First-principles data

| Crystal | Space group | Case | Method | Remark | Result |
|---|---|---|---|---|---|
| a Si dangling bond (backed by three Si) near the interface of HfO2 on Si(001) | - | 0.7 Å into the Si from interface 2, the lower (001) face of Si against HfO2, total charge 0, reaction: Si• + HF → Si-F + H | RPBE | one path at one site in one model; the released atom ends up bonded, not free; more than one step, with one saddle converged; a carrier stays in the bands, so the reacting atoms have another charge; not checked against measurements | ETS − EFS 0.95 eV |
| Si(100)-(2×1), with one OH and one H on each dimer, and every OH on the same side of the row | - | Hf atom (in a molecule with no bond to the surface; bonded to 3 N and 5 C) of intact adsorbed HfCp(NMe2)3, coverage 0.85 per nm² | PBEsol ΔSCF on r²SCAN+rVV10 geometries | not checked against measurements; the surface is metastable, as it has a lower form; less sure for a transition metal in a compound | hafnium 4f7/2 binding energy minus that of hafnium bonded to 3 nitrogen and 5 carbon atoms in gaseous HfCp(NMe2)3 0.02 eV |
| 2D NbOClBr (NbOI2 prototype), Cl top / Br bottom | - | paraelectric phase, on the ferroelectric lattice | HSE06 on r²SCAN+rVV10 geometries | not checked against measurements | energy change on going from the polar form to this one 70.94 meV per 8-atom cell |
| bare hexagonal La2O3(0001) | - | band of the rock of CH3 bonded to N (mixed with the antisymmetric N-C stretch of CH3 bonded to N; the 3rd highest in wavenumber of 4 such; one mode per cell) at the reacting site after the step SiMe3(NMe2) → SiMe3* + NMe2*, 1.2 nm² cell | PBEsol | such values missed their lab check in r2SCAN+rVV10; the product may have lower forms | ω_harm 1022 cm⁻¹ |
| AlOs | Pm-3m, cubic | vacancy-mediated migration of gallium, replacing aluminum, with an aluminum-site vacancy as its partner | PBEsol on r²SCAN geometries | not checked against measurements; an upper bound; activation energies built on it missed their lab check | activation energy for migration in three dimensions 3.86 eV; peak energy of the highest impurity–vacancy exchange step, measured from the most strongly bound impurity–vacancy pair 3.36 eV |
| sapphire (alumina) | - | interstitial copper atom (Cu_i), orientation-averaged, net charge +2 e, 1 unpaired e⁻, free-carrier scattering not included | r²SCAN + T-matrix and Boltzmann transport | this method missed its lab check on dopants that give free carriers; the defect's scattering is probably a little low; leaves out scattering by the defect's spin or reorientation | defect concentration at which κ_latt(300 K) is 10% below its defect-free value 1.1e+19 cm^-3; defect concentration at which κ_latt(300 K) is 50% below its defect-free value 1.7e+20 cm^-3 |
| gaseous GeCl3(NH2) | - | name: aminotrichlorogermane | G0W0@ωB97X-D3(BJ)//ωB97X-D3(BJ) | - | binding energy of occupied level 1, counted from the highest, with levels of like energy grouped 11.1 eV; binding energy of occupied level 2, counted from the highest, with levels of like energy grouped 11.9 eV; binding energy of occupied level 3, counted from the highest, with levels of like energy grouped 12.2 eV; binding energy of occupied level 4, counted from the highest, with levels of like energy grouped 12.6 eV; binding energy of occupied level 5, counted from the highest, with levels of like energy grouped 12.7 eV; binding energy of occupied level 6, counted from the highest, with levels of like energy grouped 14.4 eV |
| HCN_ads → CN_ads + H_ads on aluminum-terminated NiAl(100) | - | - | r²SCAN+rVV10//rev-vdW-DF2 | the same calculation in rev-vdW-DF2 missed its lab check | activation energy from the adsorbed reactant 1.15 eV; transition-state energy relative to the gas-phase reactant -1.41 eV |